Computed values

cubic RhMnNb6 (Pm-3), Rh_Nb⁰, cell size N_atoms = 32
functional: PBEsol
remark: doubtful
N(E) within ~0.4 eV of EF: 0.941 states/eV per atom
DOS spin polarization near EF: -1.77 %
total spin magnetic moment of the cell: 0.514 μ_B
largest single-site spin moment (m_max): 0.949 μ_B

tetragonal Ga9ZrSc2 (P4/mmm), C_i⁰, 48-atom host supercell, chemical potentials taken from the elemental phases
functional: r2SCAN
formation energy: 1.9 eV

rhombohedral YK3Cl6 (R-3), S_Cl, substitution level 1/24
functional: HSE06
lattice constant a: 7.862 Å
cell length c: 18.88 Å
average distance from the impurity site to its closest neighbour: 2.709 Å
change in cell volume per atom: 0.494 %

monoclinic In3Sc2Y3N8 (Cm), Mg_Sc (site 2 of 2), substitution level 1/4
functional: r2SCAN
lattice constant a: 21.65 Å
b lattice parameter: 3.355 Å
cell length c: 5.770 Å
mean distance between the dopant and its 6 nearest neighbours: 2.347 Å
change in cell volume per atom: -0.110 %

hexagonal VZr6Sb2 (P-62m)
functional: PBEsol
C33: 150.0 GPa
C44: 75.10 GPa
Poisson's ratio (Voigt–Reuss–Hill average): 0.307
longitudinal wave speed cL in a polycrystal: 5.005 km/s
speed of sound (shear waves, polycrystal): 2.642 km/s
θD from the mean sound velocity: 318.2 K

triclinic ordered In0.5Ga0.5AlBP3 (P1)
functional: r2SCAN
bulk modulus: 100 GPa

triclinic ordered Ge2.5Si2.5C (P1), V_Ge⁰ (site 4 of 5), 24-atom host supercell, chemical potentials taken from the elemental phases
functional: vdW-DF
remark: doubtful: it includes the strain energy of another functional's geometry
formation energy: 0.0 eV

Mo2S3Te (P-3m1), Se substituting for Te, 1 in 6
functional: PET-MAD-S 1.6+D3(BJ) (machine-learned potential)
energy of substitution: -1.0 eV

cubic AlCuIrMg (F-43m), Ir_Cu⁰, 32-atom host supercell, chemical potentials taken from the elemental phases
functional: r2SCAN
remark: doubtful
formation energy: -1.2 eV

orthorhombic PdRh2Y5 (Fmmm)
functional: r2SCAN+rVV10
N(E) within ~0.4 eV of EF: 0.799 states/eV per atom

monoclinic Ni3Co2 (C2/m)
functional: MEAM (force field)
Hill shear modulus: 89.61 GPa
E_VRH: 233.7 GPa
maximum phonon frequency at Γ (simulation cell): 309.0 1/cm
Poisson's ratio (Voigt–Reuss–Hill average): 0.304
longitudinal wave speed cL in a polycrystal: 5.990 km/s
speed of sound (shear waves, polycrystal): 3.180 km/s
experiment: Co0.4Ni0.6 (alloy, Fm-3m): Young's modulus 199.07 GPa (film, electrodeposited)

orthorhombic BiLi2NaO4 (Fmmm)
functional: r2SCAN
average nearest-neighbor distance around Na (CN = 6): 2.266 Å